Crystal	Case	Theory	Remark	Result
AlAs (F-43m) with Te on 3.12% of the As sites (6.8×10²⁰ cm⁻³)	periodic array of neutral dopants, at the undoped r2SCAN lattice, no spin-orbit coupling	r²SCAN	not checked against measurements	εF − εc for the undoped host with a jellium background at matched electron concentration 0.330 eV
carbon-doped BP (F-43m) with a dopant concentration of 6.7×10²⁰ atoms/cm³ (1.56% of the boron replaced)	periodic array of neutral dopants, at the undoped r2SCAN lattice, no spin-orbit coupling	r²SCAN	not checked against measurements	εF − εc for the undoped host with a jellium background at matched electron concentration 0.193 eV
ZnTe (space group F-43m) doped with Br to 1.1×10²¹ cm⁻³ (6.25% substitution of Te)	periodic array of neutral dopants, at the undoped r2SCAN+rVV10 lattice, no spin-orbit coupling	r²SCAN	not checked against measurements; the band is ill-defined at some k-points; the Fermi level is uncertain; the sampled k-points may miss some valleys	height of the Fermi level above the conduction band bottom 0.732 eV
BAs (space group F-43m) doped with Se to 2.3×10²¹ cm⁻³ (6.25% substitution of As)	periodic array of neutral dopants, at the undoped r2SCAN lattice, no spin-orbit coupling	r²SCAN	not checked against measurements	EF relative to the CB edge (undoped host, rigid bands, equal number of added electrons) 0.440 eV; electronic density of states at EF from the undoped band structure, rigidly filled with the same number of conduction electrons 9.4e+21 per eV per cm³
MgZnO2 (Pmc2₁) with 3.12% In on the Mg site, 6.6×10²⁰ In atoms/cm³	ordered alloy, periodic array of neutral dopants, at the undoped r2SCAN lattice, no spin-orbit coupling	r²SCAN	not checked against measurements	EF relative to the CB edge (undoped host, rigid bands, equal number of added electrons) 0.752 eV; electronic density of states at EF from the undoped band structure, rigidly filled with the same number of conduction electrons 1.6e+21 per eV per cm³
GaP (F-43m) with Se on 1.56% of the P sites (3.9×10²⁰ cm⁻³)	periodic array of neutral dopants, at the undoped r2SCAN lattice, no spin-orbit coupling	TASK on r²SCAN geometries	not checked against measurements	EF relative to the CB edge (undoped host, rigid bands, equal number of added electrons) 0.146 eV; electronic density of states at EF from the undoped band structure, rigidly filled with the same number of conduction electrons 4.2e+21 per eV per cm³
CdTe (F-43m) with Cl on 6.25% of the Te sites (9.0×10²⁰ cm⁻³)	periodic array of neutral dopants, at the undoped r2SCAN+rVV10 lattice, no spin-orbit coupling	r²SCAN	not checked against measurements; the sampled k-points may miss some valleys	εF − εc for the undoped host with a jellium background at matched electron concentration 1.143 eV
InGaZnO4 (space group R3m) with 4% Sb substitution on the Zn sublattice (4.9×10²⁰ cm⁻³)	crystal with Ga and Zn in separate layers, periodic array of neutral dopants, at the undoped r2SCAN lattice, site symmetry m, no spin-orbit coupling	TASK on r²SCAN geometries	not checked against measurements	εF − εc for the undoped host with a jellium background at matched electron concentration 0.718 eV
tin-doped InSb (F-43m) with a dopant concentration of 2.3×10²⁰ atoms/cm³ (1.56% of the indium replaced)	periodic array of neutral dopants, at the undoped r2SCAN+rVV10 lattice, no spin-orbit coupling	r²SCAN	not checked against measurements; the sampled k-points may miss some valleys	εF − εc for the undoped host with a jellium background at matched electron concentration 0.841 eV
chlorine-doped ZnSe (F-43m) with a dopant concentration of 6.9×10²⁰ atoms/cm³ (3.12% of the selenium replaced)	periodic array of neutral dopants, at the undoped r2SCAN lattice, no spin-orbit coupling	LAK on r²SCAN geometries	not checked against measurements; the sampled k-points may miss some valleys	εF − εc for the undoped host with a jellium background at matched electron concentration 1.074 eV
GaP (F-43m) with Si on 1.56% of the Ga sites (3.9×10²⁰ cm⁻³)	periodic array of neutral dopants, at the undoped r2SCAN lattice, no spin-orbit coupling	LAK on r²SCAN geometries	not checked against measurements; the sampled k-points may miss some valleys	height of the Fermi level above the conduction band bottom 0.126 eV
MgZnO2(Pmc21):F_O 6.25%, 2.6×10²¹ cm⁻³	ordered alloy, periodic array of neutral dopants, site beside 2 Mg and 2 Zn, at the undoped r2SCAN lattice, site symmetry m, no spin-orbit coupling	LAK on r²SCAN geometries	not checked against measurements; another form is close in energy, and other methods may prefer it	height of the Fermi level above the conduction band bottom 1.513 eV
GaP (space group F-43m) doped with Se to 1.5×10²¹ cm⁻³ (6.25% substitution of P)	periodic array of neutral dopants, at the undoped r2SCAN lattice, no spin-orbit coupling	TASK on r²SCAN geometries	not checked against measurements	EF relative to the CB edge (undoped host, rigid bands, equal number of added electrons) 0.314 eV; electronic density of states at EF from the undoped band structure, rigidly filled with the same number of conduction electrons 9.7e+21 per eV per cm³
S-substituted InN (P63mc, N-site dopant fraction 6.25%, dopant concentration 2.0×10²¹ cm⁻³)	periodic array of neutral dopants, at the undoped r2SCAN lattice, no spin-orbit coupling	TASK on r²SCAN geometries	not checked against measurements	εF − εc for the undoped host with a jellium background at matched electron concentration 2.095 eV
BP (F-43m) with Se on 6.25% of the P sites (2.7×10²¹ cm⁻³)	periodic array of neutral dopants, at the undoped r2SCAN lattice, no spin-orbit coupling	TASK on r²SCAN geometries	not checked against measurements	EF relative to the CB edge (undoped host, rigid bands, equal number of added electrons) 0.496 eV; electronic density of states at EF from the undoped band structure, rigidly filled with the same number of conduction electrons 8.7e+21 per eV per cm³
3C polytype of SiC (F-43m) in which selenium substitutes for 1.56% of the carbon atoms (7.6×10²⁰ dopants per cm³)	periodic array of neutral dopants, at the undoped r2SCAN lattice, no spin-orbit coupling	r²SCAN	not checked against measurements	EF relative to the CB edge (undoped host, rigid bands, equal number of added electrons) 0.643 eV; electronic density of states at EF from the undoped band structure, rigidly filled with the same number of conduction electrons 4e+21 per eV per cm³
MgZnO2(Pmc21):Mo_Zn 6.25%, 1.3×10²¹ cm⁻³	ordered alloy, periodic array of neutral dopants, at the undoped r2SCAN lattice, site symmetry 1, no spin-orbit coupling	r²SCAN	not checked against measurements; another form is close in energy, and other methods may prefer it; dopant states pin the Fermi level, so the carrier count is an estimate	height of the Fermi level above the conduction band bottom 0.409 eV
anatase TiO2 (I41/amd) with a 1.56% Cl fraction on the O sublattice (9.1×10²⁰ cm⁻³)	periodic array of neutral dopants, at the undoped r2SCAN lattice, site symmetry m, no spin-orbit coupling	TASK on r²SCAN geometries	not checked against measurements; another form is close in energy, and other methods may prefer it	height of the Fermi level above the conduction band bottom 0.286 eV
In-doped wurtzite CdS (P6₃mc) with In on 2.78% of the Cd sites (5.5×10²⁰ cm⁻³)	periodic array of neutral dopants, at the undoped r2SCAN+rVV10 lattice, no spin-orbit coupling	r²SCAN	not checked against measurements	εF − εc for the undoped host with a jellium background at matched electron concentration 0.950 eV
MgZnO2 (Pmc21) with Al on 12.5% of the Zn sites (2.6×10²¹ cm⁻³)	ordered alloy, periodic array of neutral dopants, at the undoped r2SCAN lattice, no spin-orbit coupling	TASK on r²SCAN geometries	not checked against measurements	height of the Fermi level above the conduction band bottom 1.474 eV
α-Ga2O3:Nb (R-3c) with 1.56% of Ga replaced by Nb (6.5 × 10^20 cm^-3)	periodic array of neutral dopants, at the undoped r2SCAN lattice, no spin-orbit coupling	LAK on r²SCAN geometries	not checked against measurements; dopant states pin the Fermi level, so the carrier count is an estimate	EF relative to the CB edge (undoped host, rigid bands, equal number of added electrons) 0.099 eV; electronic density of states at EF from the undoped band structure, rigidly filled with the same number of conduction electrons 3e+20 per eV per cm³
InGaZnO4 (space group R3m) with 4% Hf substitution on the In sublattice (4.9×10²⁰ cm⁻³)	crystal with Ga and Zn in separate layers, periodic array of neutral dopants, at the undoped r2SCAN lattice, site symmetry 3m, no spin-orbit coupling	TASK on r²SCAN geometries	not checked against measurements; another form is close in energy, and other methods may prefer it	height of the Fermi level above the conduction band bottom 0.706 eV
cubic BN (F-43m) with S on 6.25% of the N sites (5.3×10²¹ cm⁻³)	periodic array of neutral dopants, at the undoped r2SCAN lattice, no spin-orbit coupling	TASK on r²SCAN geometries	not checked against measurements	EF relative to the CB edge (undoped host, rigid bands, equal number of added electrons) 1.193 eV; electronic density of states at EF from the undoped band structure, rigidly filled with the same number of conduction electrons 7.5e+21 per eV per cm³
Cl-doped wurtzite CdS (P6₃mc) with Cl on 1.39% of the S sites (2.8×10²⁰ cm⁻³)	periodic array of neutral dopants, at the undoped r2SCAN+rVV10 lattice, no spin-orbit coupling	TASK on r²SCAN geometries	not checked against measurements	εF − εc for the undoped host with a jellium background at matched electron concentration 0.574 eV